Calculated properties

Calculations on Pb3GeTe3S (space group R3m, rhombohedral) with r²SCAN+rVV10 yield a density ρ of 7.16 g/cm^3, an energy relative to competing phases of 73 meV/atom and an energy of cohesion of 3.37 eV atom⁻¹.

Calculations on TaTi3N4 (space group Pm-3m, cubic) with r²SCAN yield a density ρ of 8.06 g/cm^3, an energy relative to competing phases of 64 meV/atom, an energy of cohesion of 6.88 eV atom⁻¹ and a DOS at E_F of 0.42 per eV per atom.